DFT results

formula	space group	theory	result
orthorhombic Sr3Cu2O5	Immm	DFT (r2SCAN)	elastic stiffness C11 171 GPa; elastic stiffness C12 51.2 GPa; elastic stiffness C13 51.8 GPa; elastic stiffness C22 229 GPa; elastic stiffness C23 102 GPa; elastic stiffness C33 236 GPa
tetragonal BaYCuFeO5	P4mm	r²SCAN+U	average Bader volume of Ba 22.2 Å3; average Bader volume of Y 11.9 Å3; average Bader volume of Cu 9.9 Å3; average Bader volume of Fe 8.5 Å3; average Bader volume of O 12.7 Å3
tetragonal CrPd6Bi	P4/mmm	DFT (r2SCAN)	elastic stiffness C11 197 GPa; elastic stiffness C12 136 GPa; elastic stiffness C13 133 GPa; elastic stiffness C33 192 GPa; elastic stiffness C44 62.5 GPa; elastic stiffness C66 61.3 GPa
triclinic FrTaSiS5	P-1	r²SCAN+rVV10	electric field gradient V_zz at Si 2.30 ×10²¹ V/m²; electric field gradient asymmetry η at the silicon nucleus 0.69
Cu2MgMn4(PO4)6	C2	r²SCAN+U	total magnetic moment per atom 0.38 μB per atom
monoclinic La2Al2Ge3	C2/m	DFT (r2SCAN)	average Bader volume of La 23.6 Å3; average Bader volume of Al 10.5 Å3; average Bader volume of Ge 32.9 Å3
orthorhombic AcP3N6	Ibam	DFT (r2SCAN)	n(Ac 6d) per atom summed over filled states 1.1; Ac 6d-band center vs. VBM (occupied states) -3.40 eV; n(Ac 5f) per atom summed over filled states 0.4; Ac 5f-band center vs. VBM (occupied states) -2.84 eV; n(P 3p) per atom summed over filled states 1.6; P 3p-band center vs. VBM (occupied states) -6.02 eV
CaAgAu2Zn4	R-3m	DFT (r2SCAN)	electronic density of states at the Fermi level N(E_F) 0.30 per eV per atom
tetragonal MgTi2Ir2CuAl2	P-4m2	DFT (r2SCAN)	average QTAIM charge of Mg 1.56 e; average QTAIM charge of Ti 1.38 e; average QTAIM charge of Ir -3.56 e; average QTAIM charge of Cu -0.49 e; average QTAIM charge of Al 1.64 e
orthorhombic ErNi5Si3	Pnma	DFT (r2SCAN)	intraband plasma frequency 2.75 eV; Fermi velocity v_F (rms) 2.96 ×10⁵ m/s; ρ_0λ product 20.7 ×10⁻¹⁶ Ω m²; ω_p,min 1.95 eV; maximum Drude plasma frequency 3.73 eV; ρλ product along the best axis 11.8 ×10⁻¹⁶ Ω m²
Sc6MnRh5	Immm	DFT (r2SCAN)	saturation magnetization 0.24 T; spin polarization of the density of states at the Fermi level 50 %
orthorhombic LaCuZn2Al	Imm2	DFT (r2SCAN)	average QTAIM charge of La 1.51 e; average QTAIM charge of Cu -1.15 e; average QTAIM charge of Zn -0.57 e; average QTAIM charge of Al 0.78 e